formula	space group	functional	result
RbLiMnTe₂	I4̄m2	r2SCAN+rVV10	free path beyond which half of the heat is carried at 300 K by the Boltzmann equation in r2SCAN 21.4 nm; share of the heat-carrying phonons' scattering that is by four-phonon collisions at 300 K by the Boltzmann equation in r2SCAN 20.2 %
V₈O	P4₂/mnm	DFT (r2SCAN)	free path beyond which half of the heat is carried at 300 K by the Boltzmann equation in r2SCAN 58.9 nm; share of the heat-carrying phonons' scattering that is by four-phonon collisions at 300 K by the Boltzmann equation in r2SCAN 4.8 %
Y₂PtSe	Cmcm	DFT (r2SCAN)	free path beyond which half of the heat is carried at 300 K by the Boltzmann equation in r2SCAN 14.2 nm; share of the heat-carrying phonons' scattering that is by four-phonon collisions in r2SCAN at 300 K 9.4 %
Y₃GaS₂	Immm	DFT (r2SCAN)	free path beyond which half of the heat is carried at 300 K by the Boltzmann equation in r2SCAN 60.6 nm; share of the heat-carrying phonons' scattering that is by four-phonon collisions at 300 K by the Boltzmann equation in r2SCAN 6.4 %; rise in the lattice thermal conductivity in r2SCAN at 300 K with one isotope of each element 1.3 %
BaGa₁₂O₁₉	P6₃mc	DFT (r2SCAN)	free path beyond which half of the heat is carried at 300 K by the Boltzmann equation in r2SCAN 19.9 nm; share of the heat-carrying phonons' scattering that is by four-phonon collisions at 300 K by the Boltzmann equation in r2SCAN 4.8 %
Gd₃GaO₆	Cmc2₁	DFT (r2SCAN)	free path beyond which half of the heat is carried at 300 K by the Boltzmann equation in r2SCAN 65.3 nm; share of the heat-carrying phonons' scattering that is by four-phonon collisions at 300 K by the Boltzmann equation in r2SCAN 5.6 %
Na₂CaBi₂Nb₄O₁₅	Cmc2₁	DFT (r2SCAN)	free path beyond which half of the heat is carried at 300 K by the Boltzmann equation in r2SCAN 1.7 nm; mean lattice thermal conductivity with one isotope of each element at 300 K by the Boltzmann equation in r2SCAN 1.53 W/(m K); share of the heat-carrying phonons' scattering that is by four-phonon collisions at 300 K by the Boltzmann equation in r2SCAN 13.8 %; share of the lattice thermal conductivity in r2SCAN at 300 K that is left in grains of 50 nm 95.8 %
Ga₄Se₃	Pnnm	r2SCAN+rVV10	free path beyond which half of the heat is carried at 300 K by the Boltzmann equation in r2SCAN 22.9 nm; mean lattice thermal conductivity with one isotope of each element at 300 K by the Boltzmann equation in r2SCAN 1.33 W/(m K); share of the heat-carrying phonons' scattering that is by four-phonon collisions at 300 K by the Boltzmann equation in r2SCAN 15.0 %
Ba4Se3Br	I4/mmm	r2SCAN+rVV10	free path beyond which half of the heat is carried at 300 K by the Boltzmann equation in r2SCAN 40.4 nm; share of the heat-carrying phonons' scattering that is by four-phonon collisions at 300 K by the Boltzmann equation in r2SCAN 16.0 %
YTa7O19	P-6c2	DFT (r2SCAN)	free path beyond which half of the heat is carried at 300 K by the Boltzmann equation in r2SCAN 16.5 nm; share of the heat-carrying phonons' scattering that is by four-phonon collisions at 300 K by the Boltzmann equation in r2SCAN 15.9 %
Mn₅O₈	C2/m	DFT (r2SCAN)	free path beyond which half of the heat is carried at 300 K by the Boltzmann equation in r2SCAN 46.2 nm; share of the heat-carrying phonons' scattering that is by four-phonon collisions at 300 K by the Boltzmann equation in r2SCAN 5.7 %
Gd₄Ga₂O₉	P2₁/c	DFT (r2SCAN)	free path beyond which half of the heat is carried at 300 K by the Boltzmann equation in r2SCAN 54.2 nm; share of the heat-carrying phonons' scattering that is by four-phonon collisions at 300 K by the Boltzmann equation in r2SCAN 7.3 %
ErAsSe	Pnma	r2SCAN+rVV10	free path beyond which half of the heat is carried at 300 K by the Boltzmann equation in r2SCAN 19.3 nm; share of the heat-carrying phonons' scattering that is by four-phonon collisions at 300 K by the Boltzmann equation in r2SCAN 8.5 %
Mg₂Ga₂TeS₄	P3̄m1	r2SCAN+rVV10	free path beyond which half of the heat is carried at 300 K by the Boltzmann equation in r2SCAN 29.5 nm; share of the heat-carrying phonons' scattering that is by four-phonon collisions at 300 K by the Boltzmann equation in r2SCAN 6.1 %
MnTi₃Se₆	R3̄	DFT (r2SCAN)	free path beyond which half of the heat is carried at 300 K by the Boltzmann equation in r2SCAN 22.5 nm; share of the heat-carrying phonons' scattering that is by four-phonon collisions at 300 K by the Boltzmann equation in r2SCAN 8.0 %
KGdS₂	R3̄m	DFT (r2SCAN)	free path beyond which half of the heat is carried at 300 K by the Boltzmann equation in r2SCAN 21.5 nm; share of the heat-carrying phonons' scattering that is by four-phonon collisions at 300 K by the Boltzmann equation in r2SCAN 7.1 %